First-principles data

crystal  symmetry  system  method  ionization energy [eV]
Cu<sub>2</sub>Mn(AsO<sub>4</sub>)<sub>2</sub>  P-1  (0 1 1) slab  r²SCAN+U  6.74
LaNi<sub>2</sub>SbO<sub>6</sub>  P-1  (1 -1 2) slab  r²SCAN+U+rVV10  6.08
CdAlBiTe  Pmn2<sub>1</sub>  (0 1 0) slab  r²SCAN+rVV10  4.76
GeMo<sub>2</sub>O<sub>8</sub>  P2/c  (0 1 0) slab  r²SCAN  8.90
yttrium pyrosilicate  P2<sub>1</sub>/m  (0 0 1) slab  r²SCAN+rVV10  7.54
melilite-type Ba<sub>2</sub>ZnGe<sub>2</sub>O<sub>7</sub>  -  (1 0 1) slab  r²SCAN  5.52
KCu<sub>2</sub>VSe<sub>4</sub>  Ama2  (0 1 0) slab  r²SCAN+rVV10  4.39
Cu<sub>2</sub>MgIn<sub>2</sub>S<sub>5</sub>  C222  (1 0 1) slab  r²SCAN  5.25
Li<sub>2</sub>AgF<sub>4</sub>  P2<sub>1</sub>/c  (1 0 -2) slab  r²SCAN  6.87
Y3ScO6  Ia-3  (111) surface  r²SCAN  5.73
double perovskite Ca<sub>2</sub>InTaO<sub>6</sub>  -  (1 0 -1) slab  r²SCAN  6.00
SbAsSe<sub>3</sub>  P2<sub>1</sub>/c  (0 1 0) slab  r²SCAN+rVV10  5.48